Computed values

## non-crystalline Si$_{3}$N$_{4}$ with 4.3 surface NH$_{2}$ and 4.3 surface NH per square nanometer, reaction Ru(tmm)(CO)3 → Ru(tmm)(CO)2* + CO (Ru(tmm)(CO)3 = tricarbonyl(trimethylenemethane)ruthenium) at a full inhibitor layer of benzoic acid (bound by PhCOOH + NH2* → C7H5O2* + NH3; 4.3 per nm²), 1.16 nm² cell
rev-vdW-DF2//r2SCAN+rVV10 results
remark: not checked against measurements; from a constrained structure, not a true saddle; its edge-sharing tetrahedra may be unusually reactive; one patch of a glass that a learned potential made; the slab has a lower form
TS energy relative to separated reactants: 4.83 eV
transition-state energy relative to the adsorbed state: 5.28 eV
shift of the transition-state energy by the inhibitor, inhibited less uninhibited surface, each at its best site: 3.85 eV

## clean molybdenum (110) surface, H2O adsorbed on a full inhibitor layer of acetylacetone (enol) (bound by Hacac → C5H7O2* + ½ H2; 3.3 per nm²), 1.54 nm² cell, gas at 10 Pa
transition-state theory on optB88-vdW//r2SCAN+rVV10 results
remark: r2SCAN+rVV10 missed its lab check on layers' densities and losses; includes a rearrangement of the surface; the reference surface relaxed to a lower form
log10(equilibrium coverage) of the molecularly adsorbed species at 250 °C, as a fraction of sites and with reactions neglected: -11.1

## SiCl$_{3}$N(CH$_{3}$)$_{2}$ on the Si-terminated (111) surface of NiSi$_{2}$
rev-vdW-DF2 results
remark: this method missed its lab check on binding energies
harmonic free energy of adsorption at 10 Pa and 200 °C: 0.74 eV
harmonic free energy of adsorption at 10 Pa and 300 °C: 1.00 eV
harmonic free energy of adsorption at 10 Pa and 400 °C: 1.27 eV

## one Bi atom on free-standing monolayer 1T-PtSe2 with one Pt vacancy, where it lands from above
r2SCAN+rVV10 results
Bi Bader charge: 0.83 e
Hirshfeld magnetic moment of Bi: 0.23 Bohr magnetons
spin moment of the whole cell (N↑ − N↓): 1 Bohr magnetons
nearest-neighbour Bi–Se distance: 2.66 Å
nearest-neighbour Bi–Pt distance: 2.76 Å

## H interstitial in amorphous In-Ga-O (In:Ga = 1:1), 180-atom sample no. 7
HSE06 (relaxed in HSE06) results
remark: a learned potential made the glass; the activation energy is too high, to judge by measurements
long-range E$_{m}$ from the lowest-energy site in the +1 charge state: 1.72 eV

## interstitial H$_{2}$ molecule in a-InZnO with In:Zn = 5:1, mean over sites beside voids
HISS results
remark: a learned potential made the glass; not checked against measurements
smallest single-jump activation barrier for converting H$_{2}$ into one metal-coordinated H and one OH (q = 0): 0.83 eV
lowest activation barrier ΔE‡ for single-step H$_{2}$ migration (charge 0): 0.88 eV

## gas-phase ion-pair formation e⁻ + PCl2(SMe) → PCl2⁺ + SMe⁻ + e⁻
r2SCAN-D4//ωB97X-D3(BJ) results
remark: not checked against measurements
thermodynamic threshold (T = 0 K): 9.53 eV

## RP-structured Ca$_{2}$ZrO$_{4}$, (001) film at +2% biaxial strain, space group Pbca, the ideal Ruddlesden-Popper cell's axes a ≤ b
LDA results
remark: the same calculation in r2SCAN+rVV10 missed its lab check; r2SCAN+rVV10 missed a lab check of how strain shifts anatase's soft mode
a-axis soft-mode frequency: 86 cm-1
frequency of the b-polarised soft phonon: 86 cm-1
polar soft-mode frequency ω$_{SM}$ along c: 191 cm-1
ratio of the soft-mode dielectric strength to the ionic permittivity along a: 0.11
Δε$_{soft}$/ε$_{ion}$ along b: 0.11
soft-mode dielectric strength normalised to the sum over all polar phonons (E ∥ c): 0.22

## vacuum-separated ZrO$_{2}$ (111) slab containing 8 cation planes and constructed from the cubic structure (space group Fm-3m), bare, held to its symmetry
one-shot HSE06 on r2SCAN+rVV10 orbitals and geometries results
remark: not checked against measurements
energy of the parent bulk crystal relative to the bulk monoclinic (P21/c) phase: 174.4 meV per cation

## surface reaction CH$_{3}$CH* + O* ⟶ CH$_{3}$C* + OH* on the Co(0001) slab
r2SCAN+rVV10//rev-vdW-DF2 results
remark: not checked against measurements
reaction energy for separately adsorbed reactants and products: -0.36 eV

## hexagonal ZrI$_{3}$ [P6$_{3}$/mcm]
r2SCAN+rVV10//rev-vdW-DF2 results
remark: not checked against measurements; has imaginary modes
free energy of formation at 200 °C from solid zirconium and I2 gas at 1 bar, with harmonic phonons: -1.117 eV atom⁻¹
free energy of formation at 300 °C from solid zirconium and I2 gas at 1 bar, with harmonic phonons: -1.059 eV atom⁻¹
free energy of formation at 400 °C from solid zirconium and I2 gas at 1 bar, with harmonic phonons: -1.001 eV atom⁻¹

## dehydrated amorphous SiO$_{2}$ with strained, exposed Si sites and 1.4 free OH/nm², Cl atom (bonded to Mo, and to Si of the surface) of intact adsorbed MoOCl4, coverage 0.69 per nm²
PBEsol ΔSCF on r2SCAN+rVV10 geometries results
remark: not checked against measurements; one small patch, and a learned potential made the glass; the surface is metastable, as it has a lower form; at best metastable, as a reacted form is lower
ΔE$_{B}$(Cl 2p3/2) relative to Mo-bonded Cl in MoOCl$_{4}$ gas: 0.40 eV